Simulation summary

Q: What does r2SCAN+rVV10 give for a surface O atom (bonded to H and Ta, and to Ti of the adsorbate; donating an H bond to O; 1.1 Å below the adsorbate-free surface's top heavy atom) beside the adsorbed product of the step O-Ti(OiPr)3* + H2O → O-Ti(OH)(OiPr)2* + iPrOH (earlier: Ti(OiPr)4 binds at O-H and loses OiPr as iPrOH) on non-crystalline Ta2O5 carrying 4.7 OH per nm² of surface (θ = 0.79 nm⁻²) (remark: one small patch, and a learned potential made the glass; the surface is metastable, as it has a lower form; the product may have lower forms)?
A: The O–H bond length is 0.98 Å, the O–Ta bond length is 2.07 Å, the r(O_surf–Ti_ads) is 2.10 Å and the r(H···O) as hydrogen-bond donor is 2.10 Å.

Q: What does r2SCAN+rVV10 give for a surface O atom (bonded to H and 3 In; donating an H bond to F; 0.9 Å below the adsorbate-free surface's top heavy atom) beside reacted HF (split into F (on In) and H (on O)) on bixbyite-phase In2O3(111) after hydroxylation, with 3.4 OH/nm² in bridging positions (θ = 0.56 nm⁻²) (remark: other products may be lower)?
A: The O–H bond length is 0.97 Å, the shortest O-In bond distance is 2.20 Å, the distance from O to its farthest bonded In neighbor is 2.34 Å and the r(H···F) as hydrogen-bond donor is 1.97 Å.

Q: What does r2SCAN+rVV10 give for a surface O atom (bonded to H and Al, and to Hf of the adsorbate; donating an H bond to O; 0.6 Å below the adsorbate-free surface's top heavy atom) beside intact adsorbed Hf(MeCp)2Me(OMe) on amorphous Al2O3 with 7.2 OH per nm² (coverage 0.45 per nm²) (remark: one small patch, and a learned potential made the glass; the surface is metastable, as it has a lower form; a bond of the surface opens)?
A: The O–H bond length is 0.96 Å, the O–Al bond length is 1.81 Å, the r(O_surf–Hf_ads) is 2.22 Å and the r(H···O) as hydrogen-bond donor is 2.08 Å.

Task: estimate the r2SCAN+rVV10 result for a surface O atom (bonded to H and 3 Hf; donating an H bond to Cl; 2.5 Å below the adsorbate-free surface's top heavy atom) beside intact adsorbed SiMeCl3 on amorphous HfO2 with 6.7 OH per nm² (coverage 0.84 per nm²) (remark: one small patch, and a learned potential made the glass; at best metastable, as a reacted form is lower; a bond of the surface opens).
Answer: O–H bond length 0.98 Å, shortest O-Hf bond distance 2.09 Å, distance from O to its farthest bonded Hf neighbor 2.36 Å and r(H···Cl) as hydrogen-bond donor 2.20 Å

Task: estimate the r2SCAN+rVV10 result for an O atom (bonded to H and C, and to Co of the surface) of intact adsorbed BuOH on clean Co(0001) surface (θ = 1.19 nm⁻²).
Answer: O–H bond length 0.97 Å, O–C bond length 1.45 Å, adsorbate–substrate bond distance d(O–Co) 2.12 Å and vertical distance above the highest heavy atom of the adsorbate-free surface 2.3 Å

Task: estimate the r2SCAN+rVV10 result for a surface O atom (bonded to H and Ga, and to Al of the adsorbate; 0.2 Å below the adsorbate-free surface's top heavy atom; one of 2 alike) beside the adsorbed product of the step O-H* + AlMe2(OiPr) → O-AlMe(OiPr)* + CH4 on OH-covered β-Ga2O3(010) (terminal hydroxyl density 5.8 nm⁻², bridging hydroxyl density 5.8 nm⁻²) (θ = 0.73 nm⁻²) (remark: the product may have lower forms).
Answer: O–H bond length 0.96 Å, O–Ga bond length 1.89 Å and r(O_surf–Al_ads) 1.99 Å

Q: What does r2SCAN+rVV10 give for an O atom (bonded to H and C, and to Zn of the surface; donating an H bond to F) of intact adsorbed iPrOH on fluorinated wurtzite ZnO(10-10), with 11.9 F per nm² (coverage 0.75 per nm²) (remark: the surface is metastable, as it has a lower form; a bond of the surface opens)?
A: The O–H bond length is 0.98 Å, the O–C bond length is 1.47 Å, the adsorbate–substrate bond distance d(O–Zn) is 1.98 Å, the r(H···F) as hydrogen-bond donor is 1.71 Å and the vertical distance above the highest heavy atom of the adsorbate-free surface is 1.1 Å.

Q: What does r2SCAN+rVV10 give for a surface O atom (bonded to H and Si, and to Sr of the adsorbate; 0.1 Å above the adsorbate-free surface's top heavy atom; one of 2 alike) beside intact adsorbed SrCp2 on α-cristobalite SiO2 (101) with silanol number α_OH = 4.9 nm⁻² (single silanols) (θ = 0.61 nm⁻²)?
A: The O–H bond length is 0.97 Å, the O–Si bond length is 1.64 Å and the r(O_surf–Sr_ads) is 2.77 Å.

Task: estimate the r2SCAN+rVV10 result for an O atom (in C11H19O2Ti; bonded to H and Ti, and to Ti of the surface) of the adsorbed product of the step O-Ti(C5Me5)(OMe)2* + H2O → O-Ti(C5Me5)(OH)(OMe)* + MeOH (earlier: Ti(C5Me5)(OMe)3 binds at O-H and loses OMe as MeOH) on hydroxylated anatase TiO2(001), with 4.7 terminal OH per nm² (coverage 0.78 per nm²) (remark: the real surface's full reconstruction is left out; the product may have lower forms).
Answer: O–H bond length 0.96 Å, O–Ti bond length 2.00 Å, adsorbate–substrate bond distance d(O–Ti) 2.05 Å and vertical distance above the highest heavy atom of the adsorbate-free surface 0.4 Å

Task: estimate the r2SCAN+rVV10 result for an O atom (in a molecule with no bond to the surface; bonded to H and C; donating an H bond to N) of intact adsorbed iPrOH on a-Si3N4 surface at coverages of 4.3 nm⁻² for NH2 and 4.3 nm⁻² for NH (θ = 0.86 nm⁻²) (remark: one small patch, and a learned potential made the glass; the surface is metastable, as it has a lower form).
Answer: O–H bond length 0.99 Å, O–C bond length 1.43 Å, r(H···N) as hydrogen-bond donor 1.92 Å and vertical distance above the highest heavy atom of the adsorbate-free surface -0.3 Å

Task: estimate the r2SCAN result for the oxygen-hydrogen pair (O_P–H_i) in zinc-blende gallium phosphide in F-43m (q = +2, point group Cs).
Answer: O-H bond distance at the defect in the 64-site cell with one k-point 0.973 Å and net integrated spin magnetization 0 Bohr magnetons

Task: estimate the r2SCAN+rVV10 result for a surface O atom (bonded to H and Zr, and to Hf of the adsorbate; 0.2 Å above the adsorbate-free surface's top heavy atom) beside intact adsorbed Hf(MeCp)2Me(OMe) on hydroxyl-covered monoclinic ZrO2(-111) with a bridging OH density of 4.5 × 10¹⁴ cm⁻² (θ = 0.75 nm⁻²).
Answer: O–H bond length 0.96 Å, O–Zr bond length 2.15 Å and r(O_surf–Hf_ads) 2.26 Å

Q: What does r2SCAN+rVV10 give for a surface O atom (bonded to H and Sn, and to Sn of the adsorbate; donating an H bond to O; 0.1 Å above the adsorbate-free surface's top heavy atom) beside the adsorbed product of the step (O)2Sn(NMe2)2* + H2O → (O)2Sn(NMe2)(OH)* + HNMe2 (earlier: Sn(NMe2)4 binds at O-H and loses NMe2 as HNMe2, then the grafted group loses NMe2 as HNMe2 to another O-H) on hydroxylated rutile SnO2(110) slab, 4.7 terminal OH and 4.7 μ-OH per nm² (θ = 0.78 nm⁻²) (remark: one NMe2 had taken a further hydrogen beforehand, which the equation doesn't show; the product may have lower forms)?
A: The O–H bond length is 0.99 Å, the O–Sn bond length is 2.25 Å, the r(O_surf–Sn_ads) is 2.15 Å and the r(H···O) as hydrogen-bond donor is 1.76 Å.

Q: What does r2SCAN+rVV10 give for an O atom (in a molecule with no bond to the surface; bonded to H and C; donating an H bond to O) of intact adsorbed CF3COOH on Si(100)-(2×1), with one OH and one H on each dimer, and every OH on the same side of the row (coverage 0.85 per nm²) (remark: the surface is metastable, as it has a lower form; at best metastable, as a reacted form is lower)?
A: The O–H bond length is 1.02 Å, the O–C bond length is 1.30 Å, the r(H···O) as hydrogen-bond donor is 1.56 Å and the vertical distance above the highest heavy atom of the adsorbate-free surface is 1.6 Å.